Calculations on Pd2Au16In9 (space group Cm, monoclinic) (far pair) with PBEsol (remark: doubtful: the cells may differ in a second way, such as a distortion that only some of them made, so their differences needn't come from the stated change) yield an interaction energy of the pair (negative for attraction) of -0.045 eV. With MS-B86bl, we obtain for Zr4IrPt7Ag4 (space group Immm, orthorhombic) (middle pair) (remark: doubtful: it includes the strain energy of another functional's geometry) an interaction energy of the pair (negative for attraction) of 0.021 eV. Calculations on Nb6PtB7 (space group C2/c, monoclinic) (far pair) with PET-OMAD-S (machine-learned potential) yield an interaction energy of the pair (negative for attraction) of 0.272 eV. Calculations on Ge23Se (space group P1, triclinic) (close pair) with rev-vdW-DF2 (remark: doubtful: it includes the strain energy of another functional's geometry) yield an interaction energy of the pair (negative for attraction) of -0.536 eV. Calculations on Mg7BeC16 (space group Immm) (middle pair) with PET-MAD-S 1.6 (machine-learned potential) yield an interaction energy of the pair (negative for attraction) of -0.275 eV. With r2SCAN+SOC, we obtain for Nb24Te7Br (space group Pmmm, orthorhombic) (middle pair) (remark: doubtful: it includes the strain energy of another functional's geometry) an interaction energy of the pair (negative for attraction) of -0.018 eV. Calculations on B24AuSi7 (space group Cm, monoclinic) (close pair) with CHGNet 0.3.0 (machine-learned potential) yield an interaction energy of the pair (negative for attraction) of 0.462 eV. Calculations on Lu2V2SeO7 (space group P1, triclinic) (far pair) with PBEsol (remark: doubtful: this method may have relaxed the cell to another structure than the given one) yield an interaction energy of the pair (negative for attraction) of -0.399 eV. Calculations on In5SnSe6 (space group P-1, triclinic) (close pair) with HSE06 (remark: doubtful: it includes the strain energy of another functional's geometry) yield an interaction energy of the pair (negative for attraction) of -0.254 eV. With r2SCAN, we obtain for V8CdIr7 (space group I4mm, tetragonal) (middle pair) (remark: doubtful) an interaction energy of the pair (negative for attraction) of 0.515 eV. Calculations on MgGa5AlN2P5 (space group P1, triclinic) (middle pair) with TM (remark: doubtful: it includes the strain energy of another functional's geometry) yield an interaction energy of the pair (negative for attraction) of -0.859 eV. With optB88-vdW, we obtain for Pd3Nb6S16Br2 (space group P1, triclinic) (middle pair) (remark: doubtful: it includes the strain energy of another functional's geometry) an interaction energy of the pair (negative for attraction) of -0.233 eV. Calculations on Na8SbSe7 (space group Cm) (far pair) with MACE-MPA-0 (machine-learned potential) yield an interaction energy of the pair (negative for attraction) of -0.063 eV. With HSE06, we obtain for CaSb7Te6 (space group Cm, monoclinic) (middle pair) (remark: doubtful: it includes the strain energy of another functional's geometry) an interaction energy of the pair (negative for attraction) of 2.124 eV. With PET-OMat-S (machine-learned potential), we obtain for HfPb5O8 (space group P1) (middle pair) (remark: doubtful: the cells may differ in a second way, such as a distortion that only some of them made, so their differences needn't come from the stated change) an interaction energy of the pair (negative for attraction) of 1.905 eV. Calculations on ordered Y6PbAs3.5Sb3.5 (space group P-1, triclinic) (close pair) with OFR2 (remark: doubtful: it includes the strain energy of another functional's geometry) yield an interaction energy of the pair (negative for attraction) of -0.059 eV.